Calculated properties

amorphous In-Zn oxide (In:Zn = 1:5), O atom (bonded to 1 In and 3 Zn; to 4 Zn without the defect; 2.11 Å from the defect) at an O vacancy (charge +2; the missing O was bonded to 2 In and 2 Zn; nearest metals In at 1.8 Å, Zn at 2.2 Å, Zn at 2.5 Å, In at 2.9 Å and Zn at 3.2 Å) / HSE06 on r2SCAN geometries (remark: such values missed their lab check; a learned potential made the glass) / ¹⁷O quadrupole coupling constant (C_Q) -3.66 MHz
Al0.25Ga0.75N with Si3N4 films on its polar faces, Si atom (bonded to 4 N at 1.70 to 1.80 Å; 1.8 Å from the defect's centre; 2.6 Å into the amorphous Si3N4 from the interface at the metal face (0001) of Al0.25Ga0.75N) at an N dangling bond (backed by two Si) (charge -1; 3.2 Å into the amorphous Si3N4 from the interface at the metal face (0001) of Al0.25Ga0.75N) in a stack / HSE06 ΔSCF (remark: atoms' shifts narrowly missed their lab check; one small model of the interface; the defect has rebonded away from its first site; the frozen core made Si's shifts 12% too large in test molecules) / silicon 2p binding energy minus its average over the interior of the amorphous Si3N4 lacking the defect -0.70 eV
gas-phase DEA reaction TiOI + e⁻ → TiI⁻ + O / ωB97M-V//ωB97X-D3(BJ) (remark: not checked against measurements) / 0 K thermochemical threshold energy 5.64 eV
clean molybdenum (110) surface, reaction [C4H9O3P]H* + MoO2Cl2 → [C4H9O3P]MoO2Cl* + HCl at a full inhibitor layer of butylphosphonic acid (bound by BuPO3H2 → PC4H10O3* + ½ H2; 5.9 per nm²), less one molecule per cell,, 1.54 nm² cell / r2SCAN+rVV10 (remark: not checked against measurements; from a constrained structure, not a true saddle; the reference layer relaxed to a lower form) / transition-state energy referenced to the reactants at infinite separation 0.96 eV
the reaction W(CO)4* → W(CO)3* + CO* on W(110) / RPBE//rev-vdW-DF2 (remark: this method puts whole depositions too far uphill) / ΔEr (each adsorbed species calculated separately) 0.25 eV
0.25 ML O(hcp)/Ru(0001) in the (2×2) phase, reaction Hf(NMe2)4 → Hf(NMe2)3* + NMe2* (dissociative adsorption), 1.01 nm² cell / r2SCAN+rVV10 (remark: crowded by its periodic images) / zero-point vibrational contribution to the activation energy out of the adsorbed precursor state -0.03 eV / zero-point vibrational contribution to the energy of the activated complex, relative to the separated reactants -0.01 eV
SiH2N(C(CH3)(NCH3))(CH3)(a) fragmentation to SiHN(C(CH3)(NCH3))(CH3)(a) + H(a) on (111)-oriented CoSi2 with a terminating layer of Si / harmonic transition-state theory on rev-vdW-DF2 (remark: this method missed its lab check on barriers) / log10 of the forward rate constant in s⁻¹ at 200 °C 5.6 / log10 of the forward rate constant in s⁻¹ at 300 °C 6.8 / log10 of the forward rate constant in s⁻¹ at 400 °C 7.6 / log10 of the reverse rate constant in s⁻¹ at 300 °C, per site at unit coverages 6.3
Ir(cyclo[C(CHCH3)CHCHCHCH])(chd) adsorbed on Ir(211), chd: 1,3-cyclohexadiene / RPBE//rev-vdW-DF2 (remark: the same calculation in rev-vdW-DF2 missed its lab check) / formation energy relative to Ir(s), CH4(g) and H2(g) 13.52 eV
Ni2Si (space group Pnma), Ni interstitial / LAK + defect scattering theory (remark: not checked against measurements; a host atom left its site as it relaxed; may depend on the cell's size; another form has nearly the same energy) / direction-averaged residual resistivity per atomic percent in the dilute limit 35.3 μΩ cm per at.%
diamond cubic Si (space group Fd-3m), Ga on Si's site next to Zn on Si's site, charge -1, atom: Ga with 3 Si at 2.37 Å and 1 Zn at 2.88 Å, part of the defect / PBEsol ΔSCF on r2SCAN geometries (remark: such values missed their lab check, which had only other elements; one k-point can split like atoms by about 0.3 eV; less sure, as charge may have moved towards the hole) / Ga 2p BE shift referenced to the gallium-on-silicon defect with charge -1 0.59 eV
PtAl (space group P213), free-standing 1.09 nm diameter [111] nanowire, 54 atoms per repeat, as Al27Pt27, 300 K, current along the wire / r2SCAN (remark: not checked against measurements; partly reconstructed from the ideal cut; the k-mesh may miscount a channel) / G_ball 3.35 G₀ / specific ballistic conductance Gb/A 0.280 ×10¹⁵ S/m² / ballistic G/A as a fraction of the bulk value 1.39 / ratio of electrical conductivity to that of the bulk for a common constant relaxation time 0.488
Si (Fd-3m) doped with 1.85 at.% substitutional Sn (9.2×10²⁰ cm⁻³), periodic array of neutral dopants, at the undoped r2SCAN lattice, no spin-orbit coupling / r2SCAN (remark: not checked against measurements) / dopant scattering strength for electrons 0.14 eV from the band edge at scattering vector 1.09 Å⁻¹, as rms matrix element times cell volume 7 eV Å³